Computed values

* clean Ru(0001), reaction Co(iPr-amd)2 → Co(iPr-amd)* + iPr-amd* (Co(iPr-amd)2 = bis(N,N'-diisopropylacetamidinato)cobalt), 1.57 nm² of surface per supercell: r2SCAN+rVV10 (remark: crowded by its periodic images) shorter of the two scissile cobalt–nitrogen bond distances at the transition state 2.80 Å, longer of the two scissile Co–N bond lengths in the TS geometry 3.88 Å, lower limit on the imaginary-mode wavenumber at the TS 32 cm^-1